r2SCAN run on Cu12Ga3Al in P4/mmm finished: elastic shear modulus = 47.1 GPa, E = 128 GPa, Poisson's coefficient ν = 0.36, mass density = 8.55 g/cm^3, bulk modulus B = 150 GPa, universal anisotropy = 3.6